DFT results

When KYSn (P4/nmm) is calculated with r2SCAN meta-GGA, the formation enthalpy is -0.52 eV atom⁻¹.
We ran r²SCAN+rVV10 on KZn4P3 (R-3m) and found that its formation enthalpy is -0.40 eV atom⁻¹.
When KMgAlP$_2$ (C2/m) is calculated with LAK, the formation enthalpy is -0.77 eV atom⁻¹.
We ran r2SCAN meta-GGA on Sc$_4$Hf$_4$Ni$_2$Al$_9$ (P$\bar{6}$m2) (spin-restricted) and found that its formation enthalpy is -0.53 eV atom⁻¹.
When Sr$_2$FeCrAsO$_3$ (P4/nmm) is calculated with r2SCAN meta-GGA, the formation enthalpy is -2.15 eV atom⁻¹.
When PtRh$_2$O$_4$ (P2/c) is calculated with r2SCAN meta-GGA, the formation enthalpy is -0.61 eV atom⁻¹.
We ran r²SCAN+D4 on ZrV2S4 (C2/m) and found that its formation enthalpy is -1.50 eV atom⁻¹.
When Cs2Zn3N2S (P21) is calculated with r2SCAN meta-GGA, the formation enthalpy is -0.38 eV atom⁻¹.